Calculated properties

HgZnTe2 (I-42d), (110) surface, 11.1 Å film by DFT-LDA -> calculated direct band gap 0.991 eV
Pb₃SeTe₂ (100) surface (Pmmn), film 4.5 angstroms in thickness by HSE03 -> calculated electronic band gap 1.44 eV
Cu2CdSiSe4 (Pmn21), Hg substituting for Cd, 1 in 4 by r2SCAN meta-GGA -> a 8.022 angstrom, lattice parameter b 6.809 angstrom, cell parameter along the c axis 6.573 angstrom, average distance from the impurity site to the 4 nearest atoms 2.689 angstrom, relative variation of the volume per atom 0.121 %
Sn5Ge11 (P-4m2), neutral Sn vacancy (site 2 of 3), 32-atom cell by AM05 -> total spin moment ms of the cell 0.040 μB, max. atomic spin moment ms 0.002 μB
Au₄CuGa (100) surface (Cmmm), film 8.3 angstroms in thickness by HSE06 hybrid DFT -> calculated electronic band gap 0.00 eV
InGaSe₃ (C2/m), two-dimensional (2D) nanosheet, 1 monolayer by HSE06+D3(BJ) -> electron affinity χ 4.69 eV
zinc-blende BePo (F-43m), (110) surface, 8.2 Å film by TASK -> ionization potential 5.02 eV
VWGeSi₃ (Amm2), Hf at the W position (Hf_W), sublattice concentration 1/6 by r2SCAN meta-GGA -> density of states within about 0.4 eV of the Fermi energy 0.302 states/eV per atom
PtAu₄ (I4/m) by OFR2 -> density of states within about 0.4 eV of the Fermi energy 0.354 states/eV per atom
PrCo₂Si₂ (I4/mmm) by MVS -> max. atomic spin moment ms 1.889 μB
Ni₃GeTe₂ (P6₃/mmc), two-dimensional (2D) nanosheet, 1 monolayer by HSE06+D3(BJ) -> calculated electronic band gap 0.00 eV
HfTi6SiC4 (P-6m2), Zr substituting for Ti (site 2 of 3), 1 in 24 by SCAN+rVV10 (remark: doubtful: it includes the strain energy of another functional's geometry) -> substitution energy E_sub 0.26 eV
ordered PbS₀.₅Te₀.₅, two-dimensional (2D) nanosheet by r2SCAN meta-GGA (remark: doubtful) -> ionization potential 4.30 eV
ditantalum silicide (Ta₂Si) (I4/mcm), Ti at the Ta position (Ti_Ta), sublattice concentration 1/16 by HSE06 hybrid DFT -> density of states within about 0.4 eV of the Fermi energy 0.420 states/eV per atom
ZrNbMn₂ (110) surface (Fm-3m), film 6.5 angstroms in thickness by r2SCAN meta-GGA -> mean nearest-neighbour (NN) spacing 2.668 angstrom, slab thickness between the outermost nuclei 5.179 angstrom, smallest interatomic separation 2.640 angstrom
D019 Co₃Pt by DFT-LDA -> density of states within about 0.4 eV of the Fermi energy 0.969 states/eV per atom, spin polarization P close to the Fermi level -46.54 %, max. atomic spin moment ms 1.704 μB
CoAg₂Cu₃ (P-3m1) by GGA-PBEsol -> E_form 0.19 eV atom⁻¹
K₃Ag₃Sb₂ (R-3m), neutral Sb vacancy (V_Sb), pure-element reservoirs, 32-atom supercell by GGA-PBEsol -> formation energy 2.33 eV
MnPt₂Sn₄ (R-3m) by DFT-LDA (remark: doubtful: it includes the strain energy of another functional's geometry) -> E_form -0.21 eV atom⁻¹
Pd₃TlH (Pm-3m), neutral Pd vacancy (V_Pd), pure-element reservoirs, 40-atom supercell by HSE06 hybrid DFT (remark: doubtful: it includes the strain energy of another functional's geometry) -> formation energy 1.10 eV
LaIrGe (001) surface (P2₁3), film 6.5 angstroms in thickness by r2SCAN meta-GGA -> mean nearest-neighbour (NN) spacing 2.525 angstrom, slab thickness between the outermost nuclei 5.135 angstrom, smallest interatomic separation 2.366 angstrom
AuO (C2/c), neutral Au vacancy (V_Au) (next to 2 O), 32-atom host supercell, O-rich regime by GGA-PBEsol -> formation energy 0.28 eV
Pd5AuIn6 (P2/m) by optB88-vdW (remark: doubtful: it includes the strain energy of another functional's geometry) -> E_form -0.33 eV atom⁻¹
Ni₃AlAg₂Cu₉ (Cm) by GGA-PBEsol -> E_form 0.02 eV atom⁻¹
Cr₆GaGe (Pm-3), Pb at the Ga position (Pb_Ga), sublattice concentration 1/4 by optB86b-vdW (remark: doubtful: it includes the strain energy of another functional's geometry) -> substitution energy E_sub 3.00 eV
Y₂FeNiGe₄ (010) surface (Amm2), film 8.2 angstroms in thickness by HSE06 hybrid DFT (remark: doubtful: the cells may differ in a second way, such as a distortion that only some of them made, so their differences needn't come from the stated change) -> E_vac − EF 3.90 eV
Rh₅Pt₇ (C2/m), Ir at the Pt position (Ir_Pt) (next to 6 Pt and 6 Rh), sublattice concentration 1/21 by OFR2 -> density of states within about 0.4 eV of the Fermi energy 1.565 states/eV per atom
CrNbCN (R3m), Sn at the Nb position (Sn_Nb), sublattice concentration 1/7 by WC -> density of states within about 0.4 eV of the Fermi energy 0.387 states/eV per atom, spin polarization P close to the Fermi level 18.03 %, total spin moment ms of the cell 14.6 μB, max. atomic spin moment ms 2.398 μB
MgSc2Sn2 (P4/mbm) by r2SCAN meta-GGA -> volume per atom 23.3 Å³/atom
Ga₃Al₃N₅P (Pm), neutral Ga vacancy (V_Ga) (site 2 of 3), supercell of 24 atoms by r2SCAN meta-GGA -> mean outward relaxation of the nearest neighbours around the defect -0.104 angstrom, displacement d_max of the most displaced host atom 0.508 angstrom
Y4O (Pm-3m) by optPBE-vdW -> density of states within about 0.4 eV of the Fermi energy 1.192 states/eV per atom
KHBr₂ (I4/mcm) by r2SCAN meta-GGA -> E_form -1.24 eV atom⁻¹